crystal; functional; remark; ΔE_el for the reaction [eV]; thermodynamic driving force as ΔG of reaction at 200 °C, each gas at 1 bar [eV]; thermodynamic driving force as ΔG of reaction at 300 °C, each gas at 1 bar [eV]; thermodynamic driving force as ΔG of reaction at 400 °C, each gas at 1 bar [eV]
the reaction MoHCp(CO)3(g) + 5 HCOOH(g) → Mo(s) + 13 CO(g) + 8 H2(g); r2SCAN+rVV10//rev-vdW-DF2; this method missed its lab check, putting depositions too far uphill; 15.75; 3.59; 1.50; -0.59